Computed values

Within GGA-PBEsol, MoTlOF2 in P4/mmm (P4/mmm order) is found to have a net spin moment of 0.00 Bohr magnetons per atom.
YCrFeCoC in Pmmm (-3% biaxial strain in the (001) plane) was studied in DFT-LDA, where its net spin moment equals 0.24 Bohr magnetons per atom.
Within vdW-DF-cx, MgCu2F6 in #162 is found to have a net spin moment of 0.22 Bohr magnetons per atom.
BiCrCl6 in #5 was studied in MGGAC, where its net spin moment equals 0.38 Bohr magnetons per atom.
Within GGA-PBEsol, RuCo5Cu2 in Immm (+3% shear strain between [001] and [100]) is found to have a net spin moment of 1.03 Bohr magnetons per atom.
Within GGA-PBEsol, MgFeCl6 in #148 is found to have a net spin moment of 0.25 Bohr magnetons per atom.
MnPd5As in #123 (collinear up-up-down state) was studied in GGA-PBEsol, where its net spin moment equals 0.20 Bohr magnetons per atom.
CoNi7 in #187 was studied in HSE, where its net spin moment equals 0.94 Bohr magnetons per atom.
Ni3O in P6322 (on the lattice of Ni3N) was studied in DFT-LDA, where its net spin moment equals 0.00 Bohr magnetons per atom.
MnCu7 in #139 (fixed MnPt7 cell) was studied in GGA-PBEsol, where its net spin moment equals 0.00 Bohr magnetons per atom.
Within BEEF-vdW, Ti4CrN4 in #87 is found to have a net spin moment of 0.08 Bohr magnetons per atom.
Al5MoRh4 in P4/mmm (on the lattice of Ti5MoRh4) was studied in r²SCAN, where its net spin moment equals 0.14 Bohr magnetons per atom.
Within r2SCAN-L, BaLaFeTaO6 in #82 (-2.4% [100] uniaxial strain) is found to have a net spin moment of 0.40 Bohr magnetons per atom.
Pt7Ni4 in #2 ((010) biaxial strain, ε = +2%) was studied in GGA-PBEsol, where its net spin moment equals 0.44 Bohr magnetons per atom.
Within HSE, MnCo2Pd in P3m1 is found to have a net spin moment of 2.11 Bohr magnetons per atom.
BaMnSb2 in #129 was studied in r²SCAN, where its net spin moment equals 0.00 Bohr magnetons per atom.
Cd4La3GdPd8 in #166 was studied in GGA-PBEsol, where its net spin moment equals 0.45 Bohr magnetons per atom.
Within PBEsol+SOC, CrSiO3 in #51 (remark: not the ground state) is found to have a net spin moment of 0.80 Bohr magnetons per atom.
VCo in Pm-3m (-1.5% uniaxial strain along [111]) was studied in HSE, where its net spin moment equals 1.01 Bohr magnetons per atom.
Fe2Pd9Bi in #139 (I4/mmm ordering, 56% unlike pairs) was studied in r²SCAN, where its net spin moment equals 0.76 Bohr magnetons per atom.
EuCu2Ga2 in #129 was studied in PBEsol+U, where its net spin moment equals 1.44 Bohr magnetons per atom.
LiAgVF6 in #149 was studied in OFR2, where its net spin moment equals 0.11 Bohr magnetons per atom.
Within HSE, Mn2Co3PtNi2 in Pmm2 (remark: doubtful: it relaxed to a cell whose proportions differ from the given one's by over 8%) is found to have a net spin moment of 2.07 Bohr magnetons per atom.
C12H11Cl3CoN6 in #2 was studied in PBEsol+SOC, where its net spin moment equals 0.09 Bohr magnetons per atom.